First-principles data

transition-state theory on HSE06-D3(BJ)//r²SCAN+rVV10 predicts that PCl3 adsorbed on methylated amorphous SiO2 (a model of SiOCH), with 2.8 Si-CH3 and 1.4 OH per nm² (1.45 nm² cell, gas at 10 Pa) (remark: not checked against measurements; one patch of a glass that a learned potential made; the slab may have a lower form) has a base-10 logarithm of the equilibrium fractional coverage of the intact adsorbate at 250 °C, without reactions of -6.6.
PBEsol (partly with r²SCAN force constants) + T-matrix and Boltzmann transport gives Ge$_\text{Al}$ in aluminium arsenide (q = +1, defect density 1×10²⁰ cm⁻³, without phonon-carrier scattering) (remark: the same calculation in r2SCAN missed its lab check on dopants that give free carriers; the defect's scattering is probably a little low) a phonon thermal conductivity at 200 K of 71.9 W/mK, a phonon thermal conductivity at 400 K of 36.6 W/mK and a phonon thermal conductivity at 600 K of 23.7 W/mK.
rev-vdW-DF2 predicts that Ni(111) (FM state) with Ti on one Ni site 4.0 Å deep (remark: this method missed its lab check on pure metals) has an E$_{sub}$ (Ti from Ti(s), Ni to FM Ni(s)) of -1.56 eV.
ωB97X-D3(BJ) predicts that gaseous SeOCl⁺ (singlet, cation of: chlorooxoselenium) has an E$_{ZPE}$ of 0.119 eV.
optB88-vdW//rev-vdW-DF2 predicts that acac loss from adsorbed Ir(C$_2$H$_4$)$_2$(acac), giving Ir(C$_2$H$_4$)$_2$* + acac*, on Ir(111) (acac: acetylacetonate) (remark: the same calculation in rev-vdW-DF2 missed its lab check; it probably has a faster way to split; DFT didn't follow the whole path) has a reaction barrier measured from the adsorbed reactant of 0.46 eV and an apparent activation barrier, referenced to the gas-phase reactant of -2.02 eV.
DFT-r2SCAN gives an In atom (neighbours O at 2.10, 2.18, 2.26 and 2.28 Å; H at 1.73 Å; nearest metal Zn at 3.05 Å; 1.73 Å from the defect) at an O vacancy holding two H (charge 0; as two H on metals; the missing O was bonded to 1 In, 1 Ga and 2 Zn; nearest metals Zn at 2.0 Å, Zn at 2.0 Å, Ga at 2.5 Å, In at 2.8 Å and Zn at 3.1 Å) in amorphous indium gallium zinc oxide with an atomic ratio of In:Ga:Zn = 2:1:2 (remark: not checked against measurements; a learned potential made the glass; includes a lasting rearrangement of the glass; with the core hole its sign may differ) an initial-state chemical shift of the In 1s binding energy from its mean in the defect-free film of 0.16 eV and an In 1s BE shift (initial state only, same atom, defective minus pristine) of -0.04 eV.
LAK on r²SCAN geometries predicts that a Zn atom (bonded to 4 O; 3.79 Å from the defect) at an O vacancy holding one H (charge -1; as H on metal; the missing O was bonded to 1 In and 2 Ga; nearest metals Ga at 1.6 Å, In at 1.6 Å, Ga at 2.2 Å, In at 3.1 Å and Ga at 3.6 Å) in a-InGaZnO$_4$ model prepared by cooling at 3 K/ps (remark: such values missed their lab check; a learned potential made the glass; metals trap two of the electrons, and in HSE06 such forms are almost never as stable as charge +1) has a C_Q(⁶⁷Zn) of 24.5 MHz.
DFT-r2SCAN gives the (111) surface of elemental silicon in Fd$\bar{3}$m (outermost Si atom of a relaxed 1×1 slab, thickness 28.3 Å, interlayer spacing 2.36 Å at the cleavage plane) an out-of-plane displacement Δz from the bulk site (positive outward) of -0.08 angstrom, an in-plane displacement from the bulk position of 0.00 angstrom, a q$_{Bader}$ of -0.09 e, a d$_{min}$(Si-Si) of 2.326 angstrom and a local magnetic moment of 0.26 μ_B.
ωB97X-D3(BJ) gives gaseous WMe4⁺ (doublet, cation of: tetramethyltungsten) an E$_{ZPE}$ of 3.779 eV.
DFT-PBEsol predicts that the CsCl-type IrAl Σ3 (552)/(112)[1$\bar{1}$0] asymmetric tilt grain boundary (remark: not checked against measurements) has a W$_{sep}$ (work of separation) of 3.61 J/m^2.
DFT-r2SCAN predicts that O-vacancy defect in an a-In-Ga-O film composition of In:Ga = 3:1 (atomic) (180-atom supercell, sample 3) (remark: a learned potential made the glass; not checked against measurements; the RPA puts such levels lower in energy) has a +2/0 transition level depth below the conduction band edge, from the global-minimum site of each charge state of -0.66 eV.
rev-vdW-DF2 predicts that CH$_3$CH$_2$CH$_3$ on Al/Ni-terminated NiAl(110) has a ΔE$_{ZPE}$,ads of 0 eV, a net charge of the adsorbed species by Bader analysis of -0.06 e, a Δφ on adsorption at 0.94 nm² per adsorbate of -0.15 eV and a highest adsorbate normal-mode frequency (harmonic approximation) of 2995 1/cm.
rev-vdW-DF2 gives an ordered monolayer of the alkene C10H20 (Ge-H* + R-CH=CH2 → Ge-CH2CH2R*, R = octyl) on Ge(100)-(2×1), with one H on each dimer atom (3.13 molecules per nm², 1 per cell) (remark: this kind of calculation missed its lab check; such tilts were far too large) a polar angle of the tail axis measured from the substrate normal of 59 °.
r²SCAN+rVV10 with HSE06 band edges predicts that Bi$_\text{W}$ in 2H-tungsten(IV) selenide (μ$_i$ = μ$_i$(pure element) for every species) (remark: a lower state may be missing; not checked against measurements) has a formation energy for E$_F$ in the middle of the band gap of 4.78 eV and a lowest-formation-energy charge state at midgap of -1 e.
ωB97M-V//r²SCAN+rVV10 gives the etch reaction NiCl2(s) + H(Me2amd)(g) → NiCl(Me2amd)(g) + HCl(g) (Me2amd = N,N'-dimethylacetamidinate) of bulk solid NiCl$_2$ in R-3m (remark: only r2SCAN+rVV10 has a lab check's verdict) a ΔE$_{rxn}$ per atom removed (overall reaction) of 2.74 eV.
HSE06-D3//r²SCAN+rVV10 gives InCp adsorbed on hydroxylated bixbyite In2O3(111), with 3.4 bridging OH per nm² (coverage 0.56 × 10¹⁴ cm⁻², molecular state) (remark: not checked against measurements) an adsorption energy (negative if bound) of -1.03 eV.
rev-vdW-DF2//r²SCAN+rVV10 predicts that the removal of one surface atom as HfCl4(g) on hydroxylated monoclinic HfO2(001), with 7.6 bridging OH per nm², after replacing 7.6 OH per nm² by Cl (1.05 nm² cell) (remark: not checked against measurements; an upper bound) has an E$_{rem}$, lowest value among the sites found, any ligands sourced from the surface of 2.39 eV.
DFT-r2SCAN predicts that an O atom (neighbours Zn at 1.92 Å (which has 4 O), Zn at 1.99 Å (3 O), Zn at 2.09 Å (4 O); H at 2.29 Å; 1.69 Å from the defect) at an O vacancy holding one H (charge -1; as H on metal; the missing O was bonded to 1 In, 1 Ga and 2 Zn; nearest metals Zn at 1.9 Å, Ga at 1.9 Å, In at 2.2 Å, Zn at 2.3 Å and Zn at 3.4 Å) in amorphous In-Ga-Zn oxide (In:Ga:Zn = 5:1:6) (remark: not checked against measurements; a learned potential made the glass; it may ionize in a larger cell; metals trap two of the electrons, and in HSE06 such forms are almost never as stable as charge +1; without the cell's charged background, about 0.2 eV higher per unit of positive charge; with the core hole its sign may differ) has an initial-state chemical shift of the O 1s binding energy from its mean in the defect-free film of -0.83 eV and an O 1s BE shift (initial state only, same atom, defective minus pristine) of -0.80 eV.
RPBE + Boltzmann transport gives Os$_2$Al$_3$ in I4/mmm (remark: the same calculation in r2SCAN missed its lab check) an electron mean free path λ along a at 295 K, from the ρλ product and the phonon-limited resistivity of 10.6 nm, a λ$_c$ at 295 K, electron mean free path from (ρλ)_c/ρ$_{ph}$,c of 8.32 nm, a current-weighted electron MFP along a at 295 K of 12.5 nm and a c-axis electron mean free path at 295 K (current-weighted average) of 8.32 nm.
HSE06 on r²SCAN geometries predicts that an O atom (bonded to 2 In and 1 Ga; 3.81 Å from the defect) at an O vacancy (charge 0; the missing O was bonded to 2 In and 1 Ga; nearest metals In at 1.6 Å, In at 1.8 Å, In at 2.7 Å, Ga at 2.8 Å and Ga at 3.4 Å) in amorphous indium gallium zinc oxide with an atomic ratio of In:Ga:Zn = 2:1:1 (remark: such values missed their lab check; a learned potential made the glass) has a ¹⁷O quadrupole coupling C_Q (eQV_zz/h) of 4.84 MHz.
HSE06 on r²SCAN+rVV10 geometries gives a 3-layer stack of H-MoTe2 in AbA CaC AcA stacking (anion positions in capital letters, lowest atomic plane first) (remark: not checked against measurements) a layer 2 character of the conduction-band minimum (bottom layer = 1) of 52 % and a layer 3 character of the conduction-band minimum (bottom layer = 1) of 33 %.
HSE06+rVV10 on r²SCAN+rVV10 geometries gives one Ir atom on free-standing pristine monolayer GaS (remark: not checked against measurements; a trap on the path costs more to leave) a permeation barrier across the sheet, referenced to the landing site of 0.40 eV.
PBE0-D3(BJ) gives the gas-phase reaction SeH(hmds) → Se + SiMe3(NHSiMe3) (hmds: bis(trimethylsilyl)amido) (remark: not checked against measurements) a reaction enthalpy ΔH$_r$ at T = 298 K of 115.2 kJ/mol and a ΔS$_{rxn}$ at 298 K and 1 bar of 135 J/(mol K).
optB88-vdW//rev-vdW-DF2 gives Al(CH3CH(CH3)O)(N(CH3)2) adsorbed on Al-terminated Al3Ti(110) (remark: the same calculation in rev-vdW-DF2 missed its lab check) a ΔE$_f$ (vs. Al(s), CH$_4$(g), H$_2$O(g), NH$_3$(g), H$_2$(g)) of 0.59 eV.
LC-ωPBE-D3(BJ)/SMD//B3LYP-D4 gives the aqueous cleavage of the Si-H bond of Si(SiH3)(PH2)(OH)-H (a cluster model of silicon with phosphorus) by F⁻ (microsolvated by 3 extra waters, 1 mol/L etchant, associative route) (remark: this method missed its lab check; the change with temperature is unreliable; rough, as its top isn't a saddle) a lg(k/s⁻¹) per bond from Eyring theory at 80 °C and c(etchant) = 1 mol/L of -3.0.
r²SCAN-D4//ωB97X-D3(BJ) predicts that the gas-phase dissociative ionization e⁻ + Mo(NMe2)2 → Mo(NMe2)⁺ + NMe2 + 2 e⁻ (remark: not checked against measurements) has a thermochemical reaction threshold ΔE(0 K) of 9.09 eV.
r²SCAN+rVV10 with HSE06 band edges predicts that C$_\text{P}$ in indium monophosphide (remark: this method missed its lab check) has a highest stable charge q of 0.00 e and a minimum stable charge q$_{min}$ of -1 e.
PBE0-D3(BJ)//ωB97X-D3(BJ) predicts that the polar dissociation of an isolated TaO(OH)$_3$ molecule to TaO(OH)$_2$⁺ and OH⁻ by electron impact (remark: not checked against measurements) has a thermochemical reaction threshold ΔE(0 K) of 11.55 eV.
ωB97M-V//ωB97X-D3(BJ) predicts that the vapor-phase exchange reaction of Zn(CH$_3$)$_2$ with SiH$_3$N(CH$_3$)$_2$ yielding Zn(N(CH$_3$)$_2$)(CH$_3$) and SiH$_3$CH$_3$ (remark: not checked against measurements) has a singlet TS enthalpy relative to isolated reactants (T = 298 K) of 79.6 kJ/mol.
DFT-r2SCAN predicts that Ir$_\text{i}$ in gallium mononitride (M$_{tot}$ = 1 μ_B at q = +2, M$_{tot}$ = 0 μ_B at q = +1) (remark: one charge is never the lowest (negative U); such barriers missed their lab check, and real ones can be far lower) has a classical e⁻ capture barrier (CCD curve crossing, q$_{initial}$ = +2) of 0.67 eV, a Marcus barrier for electron capture in charge state +2 of 0.84 eV, a classical hole-capture energy barrier from the crossing of the configuration-coordinate curves, initial charge +1 of 0.00 eV and a hole capture barrier from Marcus theory (initial charge state +1) of 0.00 eV.
DFT-r2SCAN predicts that MoNiP$_8$ in P$\bar{3}$1c (cell and coordinates from the r²SCAN meta-GGA) has an a-axis ρ₀λ figure of merit in the constant-mean-free-path approximation of 102 ×10⁻¹⁶ Ω m², a resistivity–mean free path product for transport along c, constant-λ approximation of 59.5 ×10⁻¹⁶ Ω m² and a ρλ product (constant mean free path, from the direction-averaged conductivity) of 82.5 ×10⁻¹⁶ Ω m².
DFT-PBEsol predicts that Sn$_\text{i}$ in 3C-carborundum (most stable configuration on the diffusion path) (remark: a rival form or path lies close; not checked against measurements) has a minimum eigenvalue of the elastic dipole tensor P(q = +4), electron chemical potential at the VBM (positive for a defect that expands the host) of 27.4 eV, a P$_2$ (principal elastic dipole components ordered P$_1$ ≤ P$_2$ ≤ P$_3$, positive = expansive), q = +4, E$_F$ = E$_{VBM}$ of 27.7 eV and a most positive principal value of the elastic dipole tensor for charge state +4, Fermi level pinned at the VBM (positive for an expansive defect) of 27.7 eV.